Task: estimate the rev-vdW-DF2//r2SCAN+rVV10 result for the reaction OH* + MeSO3H → O3SMe* + H2O (surface group's replacement) on α-cristobalite SiO2(101) with 4.9 single silanols per nm² (1.63 nm² cell) (remark: not checked against measurements).
Answer: adsorption energy of the reactant before it reacts (negative values mean binding) -0.93 eV, reaction energy with both reactants and products at infinite separation -0.23 eV, reaction energy at the most stable site found, from separated reactants to separated products -0.28 eV, energy of reaction from isolated reactants to adsorbed products, before any product desorbs -0.72 eV and desorption energy of the gaseous product 0.49 eV

Task: estimate the PBE0-D3(BJ)//ωB97X-D3(BJ) result for the gas-phase dissociative ionization e⁻ + MnMe(CO)4 → Mn(CO)4⁺ + CH3 + 2 e⁻ (remark: not checked against measurements; a ground state's spin is unsure).
Answer: thermochemical onset at 0 K 9.12 eV

Task: estimate the r²SCAN result for a Zn atom (bonded to 4 O; 3.85 Å from the defect) at an O vacancy holding one H (charge -1; as H on metal; the missing O was bonded to 2 In and 2 Zn; nearest metals In at 2.0 Å, Zn at 2.0 Å, In at 2.5 Å, Zn at 2.8 Å and Ga at 3.6 Å) in amorphous InGaZnO4 (remark: not checked against measurements; a learned potential made the glass; it may ionize in a larger cell; metals trap two of the electrons, and in HSE06 such forms are almost never as stable as charge +1; without the cell's charged background, about 0.2 eV higher per unit of positive charge; with the core hole its sign may differ).
Answer: Zn 1s binding energy shift in the initial-state approximation, relative to the Zn mean in the pristine film -0.27 eV and Zn 1s binding energy shift without final-state effects, relative to the same atom in the absence of the defect 0.09 eV

Task: estimate the r2SCAN-D4//ωB97X-D3(BJ) result for e + BH$_2$(OH) → H + BH(OH)+ + 2e (dissociative ionization, gas phase) (remark: not checked against measurements).
Answer: thermochemical onset at 0 K 11.36 eV